According to GGA-PBEsol, SnPbSi4C3Ge3 (Cm) has an electronic density of states near the Fermi level (within about 0.4 eV) of 0.256 states/eV per atom.
At the PBE+D3(BJ) level, a free-standing 2D crystal of ordered InTe0.5Se0.5 (R3m) (layer number N = 1) shows an average nearest-neighbour interatomic distance of 2.747 Å, a thickness d from the bottommost to the topmost atom of 5.484 Å and a unit cell dimension a of 4.157 Å.
According to GGA-PBEsol, ordered W0.5Mo0.5O3 (P4cc) has a unit cell dimension a of 5.212 Å, a lattice parameter c of 7.932 Å, a ρ of 5.792 g/cm³, an average nearest-neighbour interatomic distance of 1.817 Å and an average distance between Mo and its 5 nearest neighbours of 1.858 Å.
At the GGA-PBE level, a sheet of GeSe (remark: doubtful) shows a cell length b of 4.295 Å.
At the DFT-LDA level, a (10-10) film of GaAs (about 10 Å thick, with Sb for the outermost As) shows an average nearest-neighbour interatomic distance of 2.443 Å, a thickness d from the bottommost to the topmost atom of 9.012 Å and a shortest interatomic distance between a substituted site and the remainder of the film of 2.530 Å.
According to DFT-LDA, Ge1 Hf3 N8 Sn4 (Pm) has an E_form of -0.81 eV/atom.
According to PBE0@PBE, the (11-20) facet of lanthanum yttrium oxide (LaYO3) (P3m1) (film thickness 5.7 Å) has a CBM depth below vacuum of 0.82 eV.
At the PET-OMat-S (machine-learned potential) level, yttrium replacing zirconium (YZr) in C15 ZrMo2 (Fd-3m) (substituted fraction x = 1/8) shows a substitution energy E_sub of 0.87 eV.
According to DFT-LDA, β-silicon nitride(0001) (P6_3/m) (film thickness 7.3 Å) has a CBM depth below vacuum of 4.19 eV. When Si3N4 (amorphous) is measured, the electron affinity is 2.1 eV.
At the GGA-PBEsol level, a neutral oxygen monovacancy (VO) (site 1 of 2) in Cr1 Cu1 O1 S1 (Pm) (pure-element reservoirs, 32-atom supercell) shows a ΔEf of 3.34 eV.
According to GGA-PBEsol, SiP2O7 (P21/c) has a unit cell dimension a of 4.318 Å, a cell length b of 7.168 Å, a lattice parameter c of 6.307 Å, a ρ of 3.539 g/cm³, an average nearest-neighbour interatomic distance of 1.548 Å and a cell angle beta (conventional cell) of 103.8 °. In the lab, SiP2O7 (P21/c) shows a density of 3.046 g/cm³ (AIII, monoclinic, single crystal, X-ray density, X-ray diffraction).
At the vdW-DF-cx level, alpha-tungstic oxide(100) (P4/ncc) (film thickness 10.5 Å) (remark: doubtful: it includes the strain energy of another functional's geometry) shows a specific surface energy of 1.06 J m-2.
At the GGA-PBEsol level, a neutral oxygen monovacancy (VO) (site 1 of 2) in trirutile magnesium tantalate (pure-element reservoirs, 36-atom supercell) shows a ΔEf of 6.61 eV.
At the GGA-PBE level, As1 Fe2 Ga1(100) (P2_1) (film thickness 4.5 Å) (remark: doubtful) shows a workfunction of 4.40 eV.
According to r²SCAN, chlorine replacing phosphorus (ClP) in As1 Nb1 P1 (C2/m) (substituted fraction x = 1/12) has an electronic density of states near the Fermi level (within about 0.4 eV) of 0.200 states/eV per atom.
According to PBEsol+D3(BJ), a neutral arsenic monovacancy (VAs) (next to 2 Ga and 2 In) in As2 Ga1 In2 P1 (Imm2) (cell size N_atoms = 30) has a calculated widest band gap in the vicinity of the Fermi level of 0.816 eV and a calculated occupied-unoccupied gap of 0.000 eV.
At the GGA-PBEsol level, a free-standing 2D crystal of Bi1 Sb1 Se2 Te1 (R3m) (2-layer stack) (remark: doubtful) shows a valence band maximum below the vacuum level of 5.30 eV.
According to GGA-PBE, C3 Ta1 Ti1 V1 (I4mm) has an electronic density of states near the Fermi level (within about 0.2 eV) of 0.432 states/eV per atom.
At the HSE06@PBE level, In3AlN4 (Cm) shows a calculated electronic band gap of 1.48 eV.
According to GGA-PBEsol, the (001) facet of tantalum metal (Ta) (Im-3m) (film thickness 8.3 Å) has a workfunction of 3.85 eV. When it is measured, the work function is 4.15 eV (single crystal, (001) face).
According to GGA-PBEsol, Ge1 La1 O8 Si1 Ta1(100) (I-4m2) (film thickness 6.9 Å) has a valence band maximum below the vacuum level of 7.16 eV.
At the GGA-PBE level, a neutral Zn vacancy in Zn4SnSiO8 (I-4) (28-atom cell, from the pure elements) (remark: doubtful: it includes the strain energy of another functional's geometry) shows a ΔEf of 5.91 eV.
According to GGA-PBE, bismuth replacing tin (BiSn) in Si5 Sn1 (I-4m2) (substituted fraction x = 1/5) (remark: doubtful: it includes the strain energy of another functional's geometry) has a substitution energy E_sub of 1.09 eV.
At the PET-OMAD-S (machine-learned potential) level, silicon replacing germanium (SiGe) in Be2 Ge1 Li1 Pb1 (P4/nmm) (substituted fraction x = 1/6) shows a substitution energy E_sub of 0.00 eV.